According to r2SCAN+D3(BJ), a freestanding sheet of InGaSSe (space group R3m, rhombohedral) (3 layers) (remark: doubtful) has an electron affinity (EA) of 3.9 eV.
At the PET-OMAD-S (machine-learned potential) level, a neutral P vacancy (next to 1 Al and 3 Ga) in Ga3Al2InN3P3 (space group P31m) (36-atom cell, from the pure elements) shows a ΔE_f of 0.9 eV.
According to PBE, the (11-20) surface of LiNbO3-type LiTaO3 (5.1 Å film) has an electron affinity (EA) of 2.5 eV.
According to LDA, neutral Mo on the W site in WMoN (tungsten molybdenum nitride) (space group I-4m2, tetragonal) (30-atom cell) has a density of states within about 0.4 eV of the Fermi energy of 0.629 states/eV per atom.
According to PBEsol, Ti2CoIrSb2 (titanium cobalt iridium antimonide) (space group P-4m2, tetragonal) has a ΔE_mix vs. F-43m TiCoSb and F-43m TiIrSb of 18.80 meV per atom.
At the LDA level, AgGaSeS (space group I212121, orthorhombic) shows a cell volume per atom of 22 Å³/atom.
At the LDA level, Bi on the Sn site in TiSnSe4 (titanium tin selenide) (space group P2/m, monoclinic) (1 in 4) shows a density of states within about 0.4 eV of the Fermi energy of 0.344 states/eV per atom.
According to optB88-vdW, a freestanding sheet of 4H-NbSe2 (2 layers) has a density of states within about 0.2 eV of the Fermi energy of 0.879 states/eV per atom.
At the PET-MAD-S 1.6 (machine-learned potential) level, the (100) surface of SrSnP (strontium tin phosphide) (space group P4/nmm, tetragonal) (4.3 Å film) shows a specific surface energy of 0.7 J/m^2.
At the PBEsol level, the (010) surface of ordered PtGe0.5Si0.5 (space group P21/m, monoclinic) (5.5 Å film) shows an electron work function of 4.8 eV.
At the mBJ level, Ba2ZrTiO6 (barium zirconium titanium oxide) (space group Fm-3m, cubic) (remark: doubtful) shows an orientationally averaged effective hole mass (harmonic average) of 1.458 mₑ.
At the rev-vdW-DF2 level, a sheet of CeTe3 (space group Cmcm) (1 layer) shows a net magnetization of 0.1 Bohr magnetons per atom.
At the HSE06 level, a sheet of TiPI (space group P3m1) (1 layer) shows a computed bandgap energy of 1.5 eV.
According to LDA, Ta2Si (tantalum silicide) (space group I4/mcm, tetragonal) has a density of states within about 0.4 eV of the Fermi energy of 0.591 states/eV per atom.
At the r2SCAN+rVV10 level, the (110) surface of TiFe (space group Pm-3m) (8.2 Å film) shows a density of states within about 0.2 eV of the Fermi energy of 0.781 states/eV per atom.
According to LDA, intermetallic CaMg9Fe2 (space group P6/mmm, hexagonal) has a density of states within about 0.4 eV of the Fermi energy of 0.727 states/eV per atom, a degree of spin polarisation around E_F of -38.99 % and a highest spin moment of any atom of 2.659 μB.
At the PBE level, the (100) surface of TiSiO4 (space group Pmn21, orthorhombic) (5.6 Å film) (remark: doubtful: it includes the strain energy of another functional's geometry) shows a specific surface energy of 0.6 J/m^2.
According to MACE-MPA-0 (machine-learned potential), RuRhCo2 (space group P4/mmm) has a cell volume per atom of 13 Å³/atom.
According to PBE, a (11-20) film of MgZnSe2 (about 10 Å thick, with Te for the outermost Se) has an electron affinity (EA) of 3.4 eV.
At the PBEsol level, a freestanding sheet of H2FeO2 (remark: doubtful: two programs disagree under PBEsol) shows an electron work function of 1.6 eV.
According to MACE-MPA-0 (machine-learned potential), the (010) surface of intermetallic CoFe (space group Cmme, orthorhombic) (4.0 Å film) has a specific surface energy of 2.3 J/m^2.
At the r²SCAN level, a sheet of CdTiBr3Cl3 shows a computed bandgap energy of 2.0 eV.
According to r2SCAN+D3(BJ), the (001) surface of LiAlSi (lithium aluminum silicide) (space group P4/nmm, tetragonal) (13.2 Å film) (remark: doubtful: it includes the strain energy of another functional's geometry) has a specific surface energy of 0.6 J/m^2.
According to PBEsol, SnCSi (space group P3m1, trigonal) has a cell volume per atom of 17 Å³/atom.